Ba₃CdN₄Ti (P4/nmm) by r²SCAN => magnetic moment per atom 0.00 μ_B/atom
LiLuS2 (I41/amd) by r²SCAN+rVV10 => magnetic moment per atom 0.00 μ_B/atom